Crystal  Symmetry  System  Functional  Result  observed
SiO2  No. 19  Ge replacing Si (site 1 of 2), 1 out of 8  GGA-PBEsol  lattice constant a 7.042 Å; b 7.143 Å; lattice parameter c 7.138 Å; average nearest-neighbor distance at the 4-coordinate dopant site 1.739 Å; volume change per atom 0.295 %  -
AlIn3Sb4  No. 25  -  GGA-PBE  lattice constant a 4.613 Å; b 9.247 Å; lattice parameter c 6.529 Å; density 5.119 g/cc; mean NN distance 2.787 Å; average distance from Sb to its 4 nearest neighbors 2.829 Å  -
Mo2TiHfSi4  No. 25  -  GGA-PBE  lattice constant a 3.029 Å; b 7.935 Å; lattice parameter c 5.233 Å  -
PtGa2  I4/mmm  Zn substituting for Ga, under -0.8% of biaxial strain in the (001) plane, 12.5% Zn  GGA-PBE  lattice constant a 4.215 Å; lattice parameter c 6.048 Å; average nearest-neighbor distance at the 4-coordinate dopant site 2.627 Å; volume change per atom -0.611 %  -
Al2Ru4NbTi  No. 166  Zn replacing Al, 1 out of 8  r²SCAN  lattice constant a 4.316 Å; lattice parameter c 21.13 Å; average nearest-neighbor distance at the 8-coordinate dopant site 2.661 Å; volume change per atom -0.011 %  -
WTaN2  No. 187  -  r²SCAN  lattice constant a 2.902 Å; lattice parameter c 5.772 Å  -
rhombohedral AlLaO3  -  -  GGA-PBEsol  lattice constant a 5.353 Å; lattice parameter c 13.05 Å; density 6.580 g/cc; mean NN distance 2.016 Å; minimum atomic pair distance r_min 1.899 Å  a = 3.79 Å (rhombohedrally distorted perovskite, pseudo-cubic cell), density = 6.51 g/cm³ (pseudocubic perovskite, single crystal, 298 K)
rutile VO2  No. 136  -  GGA-PBE  lattice constant a 4.590 Å; lattice parameter c 2.843 Å  a = 4.555, c = 2.851 Å (rutile, metallic phase, above 340 K)
Ge2SiN4  No. 6  C replacing N (site 4 of 8), 1 out of 16  GGA-PBEsol  lattice constant a 7.948 Å; b 3.044 Å; lattice parameter c 7.945 Å; average nearest-neighbor distance at the 3-coordinate dopant site 1.847 Å; volume change per atom 1.312 %  -
MoTiC  No. 156  O replacing C, 11.1% O doping  GGA-PBEsol  lattice constant a 2.992 Å; lattice parameter c 4.753 Å; average nearest-neighbor distance at the 6-coordinate dopant site 2.132 Å; volume change per atom -0.183 %  -
ThB2C  R-3m  P substituting for B, 1 in 12  r²SCAN  lattice constant a 6.745 Å; lattice parameter c 11.60 Å; mean distance between the dopant and the closest atom 1.689 Å; volume change per atom 2.712 %  -
hexagonal WC  -  P replacing C, +0.5% (0001) epitaxial strain, dopant fraction 1/18  GGA-PBE  lattice constant a 2.939 Å; lattice parameter c 2.872 Å; average nearest-neighbor distance at the 6-coordinate dopant site 2.318 Å; volume change per atom 1.046 %  -